Computed values

Compound & Symmetry & Theory & Optical reflectivity R at 450 nm [%] & Optical reflectivity R at 550 nm [%] & Optical reflectivity R at 633 nm [%] & Optical reflectivity R at 650 nm [%] \\
\hline
Al1 C1 Ti3 & Pm$\bar{3}$m & r²SCAN & 56 & 55 & 49 & 48 \\
Hf6 Ir1 Sn2 & P$\bar{6}$2m & r²SCAN & 47 & 51 & 53 & 53 \\
Al2 Ba1 Rh1 & Cmcm & r²SCAN & 39 & 45 & 53 & 55 \\
YMg2Rh3 & P-3m1 & r²SCAN & 51 & 57 & 56 & 56 \\